1. In2GaN3 [Cm]: PET-MAD-S 1.6+D3(BJ) (machine-learned potential) volume 13.9 Å³/atom
2. PbWS2Se2 [P2/m]: LDA volume 21.3 Å³/atom
3. Si2GeC [Cm], +1% uniaxial strain parallel to [010]: LDA volume 14.6 Å³/atom
4. BaPbTi2O6 [P4/mmm]: SevenNet-l3i5 (machine-learned potential) volume 12.8 Å³/atom
5. Sr2RuNbO6 [P4/mmm]: PBEsol volume 12.4 Å³/atom
6. ordered Hf0.75Zr0.25O2 [Amm2], -2% uniaxial strain parallel to [001]: r2SCAN volume 10.9 Å³/atom
7. In3GaSbAs3 [Pm]: SCAN volume 28.3 Å³/atom
8. Mg4As2S [P3m1], P3m1 configuration, 25% heteroatomic pairs: PET-OMat-S (machine-learned potential) volume 27.1 Å³/atom